| compound | symmetry | theory | atomic volume [Å³ per atom] |
|---|---|---|---|
| cobalt diphosphide | P21/c | PBEsol | 12.6 |
| K3MgIrH6 | P312 | r²SCAN | 24.8 |